DFT results

bixbyite In2O3 in Ia-3, Si on O's site, charge +4, Si relaxed off the site, like an interstitial beside a vacancy, no free-carrier scattering, 1e20 defects/cm³
functional: r2SCAN + T-matrix and Boltzmann transport
remark: this method missed its lab check on dopants that give free carriers; the defect's scattering is probably a little low
300 K lattice thermal conductivity with phonon MFPs boundary-limited to 20 nm: 2.59 W/m·K
300 K lattice thermal conductivity with phonon MFPs boundary-limited to 100 nm: 3.35 W/m·K
300 K lattice thermal conductivity with phonon MFPs boundary-limited to 1000 nm: 4.72 W/m·K